DFT results

Task: estimate the r2SCAN result for an H atom in an interstitial site of the asymmetric 70° (10 -6 -4 1)/(8 -6 -2 -9) GB in hcp Ru (rank 14 among 112 sites, lowest MLIP energy first, solute density 0.99 nm⁻²).
Answer: shortest H-Ru distance 1.86 Å, Bader charge of the H solute -0.21 e and Voronoi volume of the H solute 8.9 Å³